compound	symmetry	case	theory	remark	σp(T = 300 K) for direct multiphonon capture of a hole at a defect of charge +4 [cm²]
HfO2	Pca21	C on O's site, on the O site with 4 Hf neighbours at a mean 2.18 Å, net spin 1 μB at charge +5 and 0 μB at charge +4	DD-r²SCAN + one-dimensional multiphonon theory with HSE06 coupling	it has rearranged away from the named sites; one charge is never the lowest (negative U); an unsure charge correction; a lower structure may be missing; the repulsion is overstated; such values missed their lab check badly, and real capture can be far faster	2e-21